First-principles data

Co5IrPt6 (space group Immm, #71) by r2SCAN+SOC → magnetic anisotropy constant K 2.49 MJ/m³, MAE 0.51 meV per magnetic atom, μ₀H_a 6.6 T, dimensionless magnetic hardness (κ) 1.86, theoretical limit of the magnetic energy product (BH)_max 180 kJ/m³
Si(100) [Fd-3m] grown on TlSe(110) [I4/mcm] by r2SCAN+rVV10 → ideal work of separation 1.14 J/m^2
C2/m Ni3Sn4(100) on I41/amd TiO2(112) by r2SCAN+rVV10 → interfacial dipole -0.99 eV
Pd2AuF8 (space group C2/m), 197Au Mössbauer spectrum by DFT-r2SCAN → Mössbauer quadrupole splitting of gold -2.59 mm/s, zz component of the Au electric-field-gradient tensor in its principal axis system -24.4 ×10²¹ V/m², electric field gradient asymmetry η at the gold nucleus 0.04
Hf3CoIrCuAl3 (space group P-6, #174) by DFT-r2SCAN → zz component of the Hf electric-field-gradient tensor in its principal axis system 19.4 ×10²¹ V/m², magnitude of the Hf quadrupole coupling constant 1582 MHz, Hf NQR frequency ν_NQR (highest line) 339 MHz
BaNb4O11 (space group P6322) by DFT-r2SCAN → α_e 4.64, E_b (electron polaron) 392 meV, Fröhlich α (holes) 4.70, E_bind of the hole polaron 400 meV
CoOs(NH3)6(SCN)6 (space group P-1) by r2SCAN+rVV10 → magnitude of the Os quadrupole coupling constant 439 MHz, Os NQR frequency ν_NQR (highest line) 234 MHz
Sn4GeTe4Se (space group R3m), electrons by HSE06+SOC → maximum power factor divided by relaxation time at room temperature with a Seebeck coefficient magnitude of at least 100 μV/K 12 ×10¹⁰ W/(m K² s), maximum power factor divided by relaxation time at 600 K with a Seebeck coefficient magnitude of at least 100 μV/K 42 ×10¹⁰ W/(m K² s)